Task: estimate the transition-state theory on r2SCAN+rVV10 result for the reaction O-H* + SiMe3(OMe) → O-SiMe3* + MeOH (SiMe3(OMe) = methoxytrimethylsilane) on methylated amorphous SiO2 with 2.8 Si-CH3/nm² and 1.4 OH/nm² (model of SiOCH) (10 Pa gas pressure, 1.45 nm² cell) (remark: not checked against measurements; one patch of a glass that a learned potential made; the slab may have a lower form).
Answer: k_B T² d ln k_des/dT for the gaseous product at 250 °C 0.35 eV, lg(A/s⁻¹), desorption of the gaseous product, T = 250 °C 15.9 and log10 of the desorption rate constant of the gaseous product in s⁻¹ at 250 °C 12.6

Q: What does transition-state theory on rev-vdW-DF2//r2SCAN+rVV10 give for the reaction OH* + aniline → NHPh* + H2O on GaN(0001) with 0.75 ML OH + 0.25 ML H2O on the surface Ga atoms (10 Pa gas pressure, 1.05 nm² cell) (remark: not checked against measurements; other bonds change too; the polar slab has an unscreened field; the slab has a lower form)?
A: The k_B T² d ln k_des/dT for the gaseous product at 250 °C is 0.60 eV and the log10 of the desorption rate constant of the gaseous product in s⁻¹ at 250 °C is 10.8.

Task: estimate the transition-state theory on r2SCAN+rVV10 result for the reaction O-H* + MoO2Cl2 → O-MoO2Cl* + HCl at a full inhibitor layer of butyltrihydroxysilane (bound by Si(nBu)(OH)3 + OH* → SiC4H11O3* + H2O; 3.6 per nm²), less one molecule per cell, on non-crystalline Al2O3 with 7.2 surface OH groups per square nanometer (10 Pa gas pressure, 1.11 nm² cell) (remark: not checked against measurements; one patch of a glass that a learned potential made; the separated products may be too high; the slab has a lower form; with estimated vibrations).
Answer: k_B T² d ln k_des/dT for the gaseous product at 400 °C 0.34 eV, lg(A/s⁻¹), desorption of the gaseous product, T = 400 °C 15.1 and log10 of the desorption rate constant of the gaseous product in s⁻¹ at 400 °C 12.5

Task: estimate the transition-state theory on optB88-vdW//r2SCAN+rVV10 result for the reaction N-H* + HfCp2Me2 → N-Hf(C5H5)2Me* + CH4 (HfCp2Me2 = bis(cyclopentadienyl)dimethylhafnium) on non-crystalline Si3N4 with 4.3 surface NH2 and 4.3 surface NH per square nanometer (10 Pa gas pressure, 1.16 nm² cell) (remark: not checked against measurements; its edge-sharing tetrahedra may be unusually reactive; one patch of a glass that a learned potential made; the slab has a lower form).
Answer: k_B T² d ln k_des/dT for the gaseous product at 250 °C 0.15 eV and log10 of the desorption rate constant of the gaseous product in s⁻¹ at 250 °C 12.1

Q: What does transition-state theory on HSE06-D3(BJ)//r2SCAN+rVV10 give for the reaction O-H* + MoOF4 → O-MoOF3* + HF on amorphous Ta2O5 with 4.7 OH per nm² (1.27 nm² cell, gas at 10 Pa) (remark: not checked against measurements; one patch of a glass that a learned potential made; the slab has a lower form; with estimated vibrations)?
A: The k_B T² d ln k_des/dT for the gaseous product at 250 °C is 0.63 eV and the log10 of the desorption rate constant of the gaseous product in s⁻¹ at 250 °C is 11.3.

Q: What does transition-state theory on r2SCAN+rVV10 give for the reaction O-H* + Ru(EtCp)(NC4H4) → O-Ru(EtCp)* + pyrrole (Ru(EtCp)(NC4H4) = (ethylcyclopentadienyl)(pyrrolyl)ruthenium) on monoclinic ZrO2(-111), hydroxylated (4.5 bridging OH per nm²) (10 Pa gas pressure, 1.33 nm² cell) (remark: not checked against measurements)?
A: The k_B T² d ln k_des/dT for the gaseous product at 250 °C is 1.03 eV, the lg(A/s⁻¹), desorption of the gaseous product, T = 250 °C is 16.6 and the log10 of the desorption rate constant of the gaseous product in s⁻¹ at 250 °C is 6.7.

Task: estimate the transition-state theory on ωB97M-V//r2SCAN+rVV10 result for the reaction O-H* + Hf(NEtMe)4 → O-Hf(NEtMe)3* + HNEtMe (Hf(NEtMe)4 = tetrakis(ethylmethylamido)hafnium) at a full inhibitor layer of (dimethylamino)trimethylsilane (bound by SiMe3(NMe2) + H* → SiC3H9* + C2H7N; 2.5 per nm²) on non-crystalline HfO2 with 6.7 surface OH groups per square nanometer (10 Pa gas pressure, 1.19 nm² cell) (remark: not checked against measurements; a surface atom is drawn up, over an unknown barrier; one patch of a glass that a learned potential made; other bonds change too; with estimated vibrations).
Answer: k_B T² d ln k_des/dT for the gaseous product at 250 °C 1.07 eV and log10 of the desorption rate constant of the gaseous product in s⁻¹ at 250 °C 6.2

Task: estimate the transition-state theory on rev-vdW-DF2//r2SCAN+rVV10 result for the reaction O-H* + Hf(OiPr)4 → O-Hf(OiPr)3* + iPrOH (Hf(OiPr)4 = tetraisopropoxohafnium) on amorphous TiO2 with 4.1 OH per nm² (1.46 nm² cell, gas at 10 Pa) (remark: not checked against measurements; includes a surface proton's move; one patch of a glass that a learned potential made; the path is probably at a poor site).
Answer: k_B T² d ln k_des/dT for the gaseous product at 250 °C 0.88 eV and log10 of the desorption rate constant of the gaseous product in s⁻¹ at 250 °C 9.4

Q: What does transition-state theory on rev-vdW-DF2//r2SCAN+rVV10 give for the reaction OH* + BuSH → SBu* + H2O (BuSH = butanethiol) on native oxide of Co metal (wurtzite CoO(0001) model, 5.7 bridging OH groups per nm²) (10 Pa gas pressure, 1.40 nm² cell) (remark: not checked against measurements; this method nearly closes the oxide's gap)?
A: The k_B T² d ln k_des/dT for the gaseous product at 250 °C is 0.48 eV and the log10 of the desorption rate constant of the gaseous product in s⁻¹ at 250 °C is 11.4.

Q: What does transition-state theory on HSE06-D3(BJ)//r2SCAN+rVV10 give for the reaction C3H9OSi* + H2 → C3H10OSi + H* at a full inhibitor layer of (dimethylamino)trimethylsilane (bound by SiMe3(NMe2) + H* → SiC3H9* + C2H7N; 2.7 per nm²) on model native oxide of Mo: a-MoO3, 4.1 OH nm⁻² (10 Pa gas pressure, 1.46 nm² cell) (remark: r2SCAN+rVV10 missed its lab check on layers' densities and losses; one patch of a glass that a learned potential made)?
A: The k_B T² d ln k_des/dT for the gaseous product at 250 °C is 0.60 eV and the log10 of the desorption rate constant of the gaseous product in s⁻¹ at 250 °C is 11.7.

Q: What does transition-state theory on HSE06-D3(BJ)//r2SCAN+rVV10 give for the reaction O-H* + SiMe3(NMe2) → O-SiMe3* + HNMe2 (SiMe3(NMe2) = (dimethylamino)trimethylsilane) on hydroxylated hexagonal La2O3(0001) slab with a surface OH concentration of 10.0 nm⁻² (10 Pa gas pressure, 1.20 nm² cell) (remark: not checked against measurements; the slab has a lower form; the surface has many forms, and lower ones may exist)?
A: The k_B T² d ln k_des/dT for the gaseous product at 250 °C is 0.61 eV and the log10 of the desorption rate constant of the gaseous product in s⁻¹ at 250 °C is 10.4.

Task: estimate the transition-state theory on optB88-vdW//r2SCAN+rVV10 result for the reaction Ru(EtCp)2 → C14H17Ru* + H* (by C-H scission, and then H2O leaves to the gas, taking the surface's OH with it; Ru(EtCp)2 = bis(ethylcyclopentadienyl)ruthenium) on native copper oxide modeled as Cu2O(100) with 5.6 bridging OH nm⁻² (10 Pa gas pressure, 1.43 nm² cell) (remark: not checked against measurements).
Answer: k_B T² d ln k_des/dT for the gaseous product at 250 °C 0.40 eV and log10 of the desorption rate constant of the gaseous product in s⁻¹ at 250 °C 12.6

Task: estimate the transition-state theory on optB88-vdW//r2SCAN+rVV10 result for the reaction C6H13S* + H2O → HexSH + OH* at a full inhibitor layer of hexanethiol (bound by HexSH → C6H13S* + ½ H2; 6.1 per nm²) on bare W(110) (1.48 nm² cell, gas at 10 Pa) (remark: r2SCAN+rVV10 missed its lab check on layers' densities and losses; the reference surface relaxed to a lower form; with estimated vibrations).
Answer: k_B T² d ln k_des/dT for the gaseous product at 250 °C 1.85 eV and log10 of the desorption rate constant of the gaseous product in s⁻¹ at 250 °C 2.8

Task: estimate the transition-state theory on optB88-vdW//r2SCAN+rVV10 result for the reaction C6H9* + H2 → hexyne + H* at a full inhibitor layer of 3-hexyne (bound by hexyne → C6H9* + ½ H2; 3.2 per nm²) on bare Ru(0001) (1.57 nm² cell, gas at 10 Pa) (remark: r2SCAN+rVV10 missed its lab check on layers' densities and losses).
Answer: k_B T² d ln k_des/dT for the gaseous product at 250 °C 2.26 eV and log10 of the desorption rate constant of the gaseous product in s⁻¹ at 250 °C -2.1

Q: What does transition-state theory on rev-vdW-DF2//r2SCAN+rVV10 give for the reaction C4H10N* → C4H9N + H* at a full inhibitor layer of butylamine (bound by BuNH2 → C4H10N* + ½ H2; 5.9 per nm²) on clean molybdenum (110) surface (1.54 nm² periodic slab model) (remark: r2SCAN+rVV10 missed its lab check on layers' densities and losses)?
A: The k_B T² d ln k_des/dT for the gaseous product at 250 °C is 1.91 eV and the log10 of the desorption rate constant of the gaseous product in s⁻¹ at 250 °C is 1.0.

Task: estimate the transition-state theory on rev-vdW-DF2//r2SCAN+rVV10 result for the reaction [C6H6N]* + HfCp2Cl2 → Cl* + [C6H6N]Hf(C5H5)2Cl (HfCp2Cl2 = dichlorobis(cyclopentadienyl)hafnium) at a full inhibitor layer of aniline (bound by aniline → C6H6N* + ½ H2; 5.4 per nm²) on clean copper (111) surface (10 Pa gas pressure, 1.48 nm² cell) (remark: not checked against measurements; a surface atom is drawn up, over an unknown barrier; with estimated vibrations).
Answer: k_B T² d ln k_des/dT for the gaseous product at 250 °C 1.05 eV and log10 of the desorption rate constant of the gaseous product in s⁻¹ at 250 °C 8.6

Task: estimate the transition-state theory on HSE06-D3(BJ)//r2SCAN+rVV10 result for the reaction [C4H12NSi]H* + MoO2Cl2 → [C4H12NSi]MoO2Cl* + HCl at a full inhibitor layer of bis(dimethylamino)dimethylsilane (bound by SiMe2(NMe2)2 + 2 H* → SiC4H13N* + C2H7N; 2.0 per nm²) on a-WO3 surface (4.1 OH nm⁻²) representing the native oxide of tungsten (10 Pa gas pressure, 1.46 nm² cell) (remark: not checked against measurements; a product has no bond to the surface, and might desorb; one patch of a glass that a learned potential made; other bonds change too; the reference layer relaxed to a lower form; with estimated vibrations).
Answer: k_B T² d ln k_des/dT for the gaseous product at 400 °C 0.34 eV and log10 of the desorption rate constant of the gaseous product in s⁻¹ at 400 °C 12.9